Computed values

Task: estimate the LAK ΔSCF on r2SCAN geometries result for amorphous InGaZnO4 (defect-free, quenched sample 8) (remark: such values missed their lab check; a learned potential made the glass).
Answer: shift in the average binding-energy separation (O 1s minus In 3d) with respect to crystalline In2O3 0.16 eV, Δ(ΔBE) vs. crystalline β-Ga2O3 (mean O 1s BE minus mean Ga 2p BE) -0.18 eV and shift in the average binding-energy separation (O 1s minus Zn 2p) with respect to crystalline ZnO -0.23 eV